Computed values

DFT (r2SCAN) predicts that Ba5Cu42P10 [#25] has an α_sol (flat surface) of 39 %, a −ε1/ε2 at 800 nm of 0.89, a reflectance R at λ = 800 nm of 63 %, a daylight transmittance at a film thickness of 10 nm of 42 %, a ΔR between polarizations at 800 nm of 16 points and a second-highest principal plasma energy divided by the highest of 0.99.